First-principles data

the sodium protactinium plutonium selenide Na3PaPu3Se8 (space group R-3m) was studied in r2SCAN+rVV10, where its Pa 6d orbital occupancy per atom equals 2.5, its Pa 5f orbital occupancy per atom equals 1.8, its occupied Pa 5f band center relative to the valence band maximum equals -1.18 eV, its Pu 6d orbital occupancy per atom equals 2.0, its Pu 5f orbital occupancy per atom equals 5.3 and its occupied Pu 5f band center relative to the valence band maximum equals -1.21 eV.

Within r2SCAN, Mn2Au (space group I4/mmm) is found to have a Mn 3d orbital occupancy per atom of 5.5, an EF-referenced center of mass of the occupied Mn 3d partial DOS of -3.28 eV, an Au 5d orbital occupancy per atom of 9.6 and an EF-referenced center of mass of the occupied Au 5d partial DOS of -5.22 eV.

Within r2SCAN, DyPdAl (space group Pnma) is found to have a Dy 5d orbital occupancy per atom of 2.1, an EF-referenced center of mass of the occupied Dy 5d partial DOS of -2.57 eV, a Pd 4d orbital occupancy per atom of 9.2, an EF-referenced center of mass of the occupied Pd 4d partial DOS of -3.95 eV, an Al 3p orbital occupancy per atom of 2.3 and an EF-referenced center of mass of the occupied Al 3p partial DOS of -2.77 eV.

Y3AgIn3 (space group C2/m) was studied in r2SCAN, where its Y 4d orbital occupancy per atom equals 1.9, its EF-referenced center of mass of the occupied Y 4d partial DOS equals -1.68 eV, its Ag 4d orbital occupancy per atom equals 9.7, its EF-referenced center of mass of the occupied Ag 4d partial DOS equals -5.16 eV, its In 5s orbital occupancy per atom equals 1.2 and its EF-referenced center of mass of the occupied In 5s partial DOS equals -5.77 eV.

Within r2SCAN, HfPdPt6 intermetallic (space group P4/mmm) is found to have a Hf 5d orbital occupancy per atom of 2.9, an EF-referenced center of mass of the occupied Hf 5d partial DOS of -3.78 eV, a Pd 4d orbital occupancy per atom of 9.3, an EF-referenced center of mass of the occupied Pd 4d partial DOS of -2.49 eV, a Pt 5d orbital occupancy per atom of 8.9 and an EF-referenced center of mass of the occupied Pt 5d partial DOS of -3.41 eV.

IrTe6Br3 (space group R-3c) was studied in r2SCAN+rVV10, where its Ir 5d orbital occupancy per atom equals 8.1, its occupied Ir 5d band center relative to the valence band maximum equals -2.45 eV, its Te 5s orbital occupancy per atom equals 1.9, its occupied Te 5s band center relative to the valence band maximum equals -10.96 eV, its Te 5p orbital occupancy per atom equals 3.8 and its occupied Te 5p band center relative to the valence band maximum equals -2.95 eV.

Within r2SCAN, MgAgZn4 intermetallic (space group F-43m) is found to have an Ag 4d orbital occupancy per atom of 9.9, an EF-referenced center of mass of the occupied Ag 4d partial DOS of -5.38 eV, a Zn 3d orbital occupancy per atom of 10 and an EF-referenced center of mass of the occupied Zn 3d partial DOS of -8.20 eV.

C15H10MnO7 (space group C2/c) was studied in r2SCAN+rVV10, where its O 2p orbital occupancy per atom equals 4.8 and its occupied O 2p band center relative to the valence band maximum equals -4.98 eV.

C8H11ClN4S (space group P-1) was studied in r2SCAN+rVV10, where its S 3p orbital occupancy per atom equals 3.8, its occupied S 3p band center relative to the valence band maximum equals -2.76 eV, its Cl 3p orbital occupancy per atom equals 5.1 and its occupied Cl 3p band center relative to the valence band maximum equals -3.88 eV.

Within r2SCAN+rVV10, Na2In2Te3Se (space group C2) is found to have an In 5s orbital occupancy per atom of 1.1, an occupied In 5s band center relative to the valence band maximum of -5.66 eV, an In 5p orbital occupancy per atom of 1.7, a Te 5s orbital occupancy per atom of 1.7, an occupied Te 5s band center relative to the valence band maximum of -10.20 eV and a Te 5p orbital occupancy per atom of 4.6.

Within r2SCAN, Mg4Ag5 intermetallic (space group Immm) is found to have an Ag 4d orbital occupancy per atom of 9.9 and an EF-referenced center of mass of the occupied Ag 4d partial DOS of -5.15 eV.

Within r2SCAN, YRh2In (space group P4/mmm) is found to have an In 5p orbital occupancy per atom of 2.0 and an EF-referenced center of mass of the occupied In 5p partial DOS of -3.49 eV.